formula & space group & case & functional & highest principal refractive index at 1550 nm \\
\hline
orthorhombic Zn$_{2}$Na$_{2}$Si$_{2}$O$_{7}$ & Ama2, no. 40 & - & r2SCAN with the gap of HSE06, with independent particles & 1.63 \\
tetragonal InZn$_{2}$AgS$_{4}$ & I-4, no. 82 & - & r2SCAN with the gap of HSE06, with independent particles & 2.40 \\
AgGaTe2 & I-42d & - & r2SCAN with the gap of HSE06, with independent particles & 3.12 \\
Cu3TaSe2S2 & Cmm2 & - & r2SCAN with the gap of HSE06, with independent particles & 2.60 \\
tetragonal In$_{3}$ScS$_{6}$ & I4$_{1}$/amd, no. 141 & - & r2SCAN+rVV10 with the gap of HSE06, with independent particles & 2.55 \\
rhombohedral InScTe$_{3}$ & R3m, no. 160 & - & r2SCAN+rVV10 with the gap of HSE06, with independent particles & 3.28 \\
tetragonal Cd$_{2}$GeSiP$_{4}$ & I-4, no. 82 & - & r2SCAN with the gap of HSE06, with independent particles & 3.16 \\
chalcopyrite cadmium silicon diarsenide & - & - & r2SCAN+rVV10 with the gap of HSE06, with independent particles & 3.34 \\
ZnBeS2 & R3m & - & r2SCAN with the gap of HSE06, with independent particles & 2.29 \\
orthorhombic ZnCd$_{2}$S$_{3}$ & Imm2, no. 44 & - & r2SCAN with the gap of HSE06, with independent particles & 2.32 \\
hexagonal Al$_{4}$Te$_{3}$S & P6$_{3}$mc, no. 186 & - & r2SCAN+rVV10 with the gap of HSE06, with independent particles & 2.77 \\
trigonal SnSrTeO$_{6}$ & P312, no. 149 & gap: HSE06, wavelength: 1550, height: 310 & r2SCAN with the gap of HSE06, with independent particles & 1.80 \\
tetragonal Cd$_{2}$GeS$_{4}$ & I-4, no. 82 & - & r2SCAN+rVV10 with the gap of HSE06, with independent particles & 2.40 \\